Simulation summary

monoclinic YSc2In3S6 [C2/m]
functional: LDA
remark: doubtful
mean electron mass: 1.01 m_e

monoclinic Sc3HF2Br3I3 [Cm]
functional: r2SCAN+D3(BJ)
remark: doubtful
mean electron mass: 1.19 m_e